Calculated properties

Compound & Symmetry & Method & ΔE_f [eV/atom] \\
\hline
BaNi5As2 & Immm & r2SCAN & -0.3 \\
intermetallic HfTa2Mo & #71 & r2SCAN & -0.1 \\
HfSbS4 & C2/m & r2SCAN+rVV10 & -1.0 \\
Pb(N3)Br & #62 & r2SCAN & 0.0 \\
Ca3Au7Si4 (calcium gold silicide) & #44 & r2SCAN & -0.5 \\
(BBrCl2)(BCl3) & #6 & r2SCAN+rVV10 & -1.1 \\
SrLaAuSn & F-43m & r2SCAN & -0.8 \\
Sn2(BF4)F3 & #62 & r2SCAN+rVV10 & -2.7 \\
Ba2Ag3Ge & Pmm2 & r2SCAN & -0.3 \\
CsNaF3 (cesium sodium fluoride) & #12 & r2SCAN & -2.3 \\
C18H12Br5Fe2N6S6 & #146 & r2SCAN+rVV10 & -0.1 \\
intermetallic Pt2Ga2Bi & #139 & r2SCAN & -0.5 \\
intermetallic Ba6IrAg & #163 & r2SCAN & -0.2 \\
KNa2OsO5 (potassium sodium osmium oxide) & #71 & r2SCAN & -1.5 \\
intermetallic Rh4ZnIn3 & #123 & r2SCAN & -0.5 \\
CeCu2Al5 & Immm & r2SCAN & -0.4 \\